Calculated properties

Calculations on a vanadium-on-titanium substitution in Ti3FeAl3Si2 [P-62m] (V doping level: 16.7%) with LDA yield a density of states within about 0.4 eV of the Fermi level of 0.721 states/eV per atom.